Calculated properties

Within r2SCAN+rVV10, La4RhTe3 (P2/c) is found to have an electrons per atom (filled shells, Te 5s) of 1.6, a band centre from the Fermi level (filled shells, Te 5s) of -11.84 eV, an electrons per atom (filled shells, Te 5p) of 4.4 and a band centre from the Fermi level (filled shells, Te 5p) of -3.58 eV. Within r2SCAN+rVV10, TlAg₂AlSe₄ (I4̄, No. 82) is found to have an electrons per atom (filled shells, Se 4p) of 4.7 and a band centre from the valence band top (filled shells, Se 4p) of -2.72 eV. YIr₃P (I4mm, No. 107) was studied in r²SCAN, where its electrons per atom (filled shells, Y 4d) equals 2.1, its band centre from the Fermi level (filled shells, Y 4d) equals -2.83 eV, its electrons per atom (filled shells, Ir 5d) equals 8.0, its band centre from the Fermi level (filled shells, Ir 5d) equals -2.96 eV, its electrons per atom (filled shells, P 3p) equals 3.4 and its band centre from the Fermi level (filled shells, P 3p) equals -5.70 eV. Ni₆AlSi (P4/mmm, No. 123) was studied in r²SCAN, where its electrons per atom (filled shells, Ni 3d) equals 8.9, its band centre from the Fermi level (filled shells, Ni 3d) equals -1.99 eV, its electrons per atom (filled shells, Al 3p) equals 2.5, its band centre from the Fermi level (filled shells, Al 3p) equals -4.15 eV, its electrons per atom (filled shells, Si 3p) equals 3.1 and its band centre from the Fermi level (filled shells, Si 3p) equals -4.97 eV. Within r²SCAN, Ti4Al5 (I4/mmm) is found to have an electrons per atom (filled shells, Ti 3d) of 3.0, a band centre from the Fermi level (filled shells, Ti 3d) of -1.36 eV, an electrons per atom (filled shells, Al 3p) of 2.3 and a band centre from the Fermi level (filled shells, Al 3p) of -3.44 eV. ZrTa₂Ga₂ (P4/mbm, No. 127) was studied in r²SCAN, where its electrons per atom (filled shells, Ga 4p) equals 2.4 and its band centre from the Fermi level (filled shells, Ga 4p) equals -2.91 eV. Ba2YWO6 (P42/m) was studied in r2SCAN+U, where its electrons per atom (filled shells, Ba 5p) equals 5.9, its band centre from the valence band top (filled shells, Ba 5p) equals -13.04 eV, its electrons per atom (filled shells, Y 4d) equals 1.3, its band centre from the valence band top (filled shells, Y 4d) equals -4.58 eV, its electrons per atom (filled shells, W 5d) equals 3.2 and its band centre from the valence band top (filled shells, W 5d) equals -5.31 eV. Within r2SCAN+rVV10, Rb2HgTeO4 (I-4) is found to have an electrons per atom (filled shells, Rb 4p) of 6.0, a band centre from the valence band top (filled shells, Rb 4p) of -9.52 eV, an electrons per atom (filled shells, Hg 5d) of 10, a band centre from the valence band top (filled shells, Hg 5d) of -4.29 eV, an electrons per atom (filled shells, Te 5s) of 0.7 and a band centre from the valence band top (filled shells, Te 5s) of -8.41 eV. Within r2SCAN+rVV10, CsPaCl₆ (F4̄3m, No. 216) is found to have an electrons per atom (filled shells, Cs 5p) of 6.0, a band centre from the valence band top (filled shells, Cs 5p) of -5.73 eV, an electrons per atom (filled shells, Pa 6d) of 2.5, an electrons per atom (filled shells, Pa 5f) of 1.6, a band centre from the valence band top (filled shells, Pa 5f) of -0.90 eV and an electrons per atom (filled shells, Cl 3p) of 5.3. Within r²SCAN, Pa₃B₂C₄ (Immm, No. 71) is found to have an electrons per atom (filled shells, Pa 6d) of 2.6, an electrons per atom (filled shells, Pa 5f) of 1.5, a band centre from the Fermi level (filled shells, Pa 5f) of -1.78 eV, an electrons per atom (filled shells, B 2p) of 2.2, an electrons per atom (filled shells, C 2p) of 3.0 and a band centre from the Fermi level (filled shells, C 2p) of -3.19 eV. LuGa3 (Pm-3m) was studied in r²SCAN, where its electrons per atom (filled shells, Ga 4p) equals 1.9 and its band centre from the Fermi level (filled shells, Ga 4p) equals -3.62 eV. Within r²SCAN, NpIr₂B₂C (I4/mmm, No. 139) is found to have an electrons per atom (filled shells, B 2p) of 2.4, a band centre from the Fermi level (filled shells, B 2p) of -5.12 eV, an electrons per atom (filled shells, C 2p) of 3.2 and a band centre from the Fermi level (filled shells, C 2p) of -4.11 eV. C₃H₇Br₂NO₂Pb (P2₁/c, No. 14) was studied in r2SCAN+rVV10, where its electrons per atom (filled shells, Pb 6p) equals 1.0, its band centre from the valence band top (filled shells, Pb 6p) equals -2.94 eV, its electrons per atom (filled shells, C 2p) equals 2.5, its band centre from the valence band top (filled shells, C 2p) equals -5.90 eV, its electrons per atom (filled shells, O 2p) equals 4.7 and its band centre from the valence band top (filled shells, O 2p) equals -4.05 eV. Within r2SCAN+U, CdCr2PaO8 (I-4m2) is found to have an electrons per atom (filled shells, Cd 4d) of 9.9, a band centre from the valence band top (filled shells, Cd 4d) of -7.93 eV, an electrons per atom (filled shells, Cr 3d) of 3.9, a band centre from the valence band top (filled shells, Cr 3d) of -4.59 eV, an electrons per atom (filled shells, Pa 6d) of 1.6 and a band centre from the valence band top (filled shells, Pa 6d) of -5.20 eV. Within r2SCAN+rVV10, Rb4AgBr3 (Cmmm) is found to have an electrons per atom (filled shells, Rb 4p) of 6.0, a band centre from the valence band top (filled shells, Rb 4p) of -11.14 eV, an electrons per atom (filled shells, Ag 4d) of 10, a band centre from the valence band top (filled shells, Ag 4d) of -2.93 eV, an electrons per atom (filled shells, Br 4p) of 5.8 and a band centre from the valence band top (filled shells, Br 4p) of -2.78 eV. Within r²SCAN, FeV2S4 (C2/m) is found to have an electrons per atom (filled shells, Fe 3d) of 6.2, a band centre from the Fermi level (filled shells, Fe 3d) of -4.38 eV, an electrons per atom (filled shells, V 3d) of 3.7, a band centre from the Fermi level (filled shells, V 3d) of -2.27 eV, an electrons per atom (filled shells, S 3p) of 4.7 and a band centre from the Fermi level (filled shells, S 3p) of -4.03 eV. Within r2SCAN+rVV10, C₁₂H₁₈Cd₃N₁₂O₂S₄ (P1̄, No. 2) is found to have an electrons per atom (filled shells, N 2p) of 3.3, a band centre from the valence band top (filled shells, N 2p) of -5.01 eV, an electrons per atom (filled shells, H 1s) of 0.6, a band centre from the valence band top (filled shells, H 1s) of -6.32 eV, an electrons per atom (filled shells, S 3p) of 4.5 and a band centre from the valence band top (filled shells, S 3p) of -1.88 eV. NdAgAs₂ (Pnma, No. 62) was studied in r²SCAN, where its electrons per atom (filled shells, Nd 5d) equals 2.1, its electrons per atom (filled shells, Ag 4d) equals 9.8, its band centre from the Fermi level (filled shells, Ag 4d) equals -4.72 eV, its electrons per atom (filled shells, As 4s) equals 1.6, its band centre from the Fermi level (filled shells, As 4s) equals -10.74 eV and its electrons per atom (filled shells, As 4p) equals 3.7. Within r²SCAN, Sr₂ZnBiN (P4/mmm, No. 123) is found to have an electrons per atom (filled shells, N 2p) of 4.8 and a band centre from the Fermi level (filled shells, N 2p) of -3.00 eV. C₆H₆LaNO₈S (P1̄, No. 2) was studied in r2SCAN+rVV10, where its electrons per atom (filled shells, S 3p) equals 1.2 and its band centre from the valence band top (filled shells, S 3p) equals -6.48 eV. Ni₃SnTe₅ (P2/m, No. 10) was studied in r²SCAN, where its electrons per atom (filled shells, Te 5s) equals 1.9, its band centre from the Fermi level (filled shells, Te 5s) equals -12.00 eV, its electrons per atom (filled shells, Te 5p) equals 4.2 and its band centre from the Fermi level (filled shells, Te 5p) equals -3.87 eV. C₁₃H₁₅NO₄S (P2₁, No. 4) was studied in r2SCAN+rVV10, where its electrons per atom (filled shells, C 2p) equals 2.6, its band centre from the valence band top (filled shells, C 2p) equals -5.12 eV, its electrons per atom (filled shells, H 1s) equals 0.7, its band centre from the valence band top (filled shells, H 1s) equals -5.42 eV, its electrons per atom (filled shells, O 2p) equals 4.3 and its band centre from the valence band top (filled shells, O 2p) equals -4.50 eV. La₃CmO₇ (Cmcm, No. 63) was studied in r²SCAN, where its electrons per atom (filled shells, La 5d) equals 1.1, its band centre from the valence band top (filled shells, La 5d) equals -2.87 eV, its electrons per atom (filled shells, La 4f) equals 0.2, its band centre from the valence band top (filled shells, La 4f) equals -1.86 eV, its electrons per atom (filled shells, Cm 6d) equals 1.4 and its band centre from the valence band top (filled shells, Cm 6d) equals -3.60 eV. Within r²SCAN, LaZrZn₄ (P6/mmm, No. 191) is found to have an electrons per atom (filled shells, Zn 3d) of 9.9 and a band centre from the Fermi level (filled shells, Zn 3d) of -7.20 eV.